Simulation summary

Calculations on trigonal HfTe2 (space group P-3m1) with PBEsol yield an elastic constant C33 of 38.34 GPa, an elastic constant C44 of 17.66 GPa, a highest zone-centre vibration of the computed cell of 182.5 cm⁻¹, a Poisson's ratio (Hill average) of 0.187, a longitudinal speed of sound in a polycrystal of 2.609 km/s and a transverse speed of sound in a polycrystal of 1.618 km/s.

With HSE06, we obtain for trigonal Sc2HfRu2 (space group P-3m1) an elastic constant C33 of 130.6 GPa, an elastic constant C44 of 55.56 GPa, a Poisson's ratio (Hill average) of 0.369, a longitudinal speed of sound in a polycrystal of 4.581 km/s, a transverse speed of sound in a polycrystal of 2.085 km/s and an elastic Debye temperature of 260.4 K.

With PBEsol, we obtain for rhombohedral Ba2Cd3Ag (space group R-3m) an elastic constant C33 of 53.60 GPa, an elastic constant C44 of 17.06 GPa, a Drude plasma energy (mean over directions) of 4.037 eV, a Drude plasma energy (in the basal plane) of 4.122 eV, a Drude plasma energy (along c) of 3.863 eV and a resistivity times mean free path, ρλ (mean over directions) of 13.13 10⁻¹⁶ Ω m².

With PBEsol, we obtain for hexagonal MoSiB4 (space group P6/mmm) an elastic constant C33 of 367.5 GPa, an elastic constant C44 of 52.74 GPa, a Drude plasma energy (mean over directions) of 6.580 eV, a Drude plasma energy (in the basal plane) of 7.106 eV, a Drude plasma energy (along c) of 5.377 eV and a resistivity times mean free path, ρλ (mean over directions) of 6.908 10⁻¹⁶ Ω m².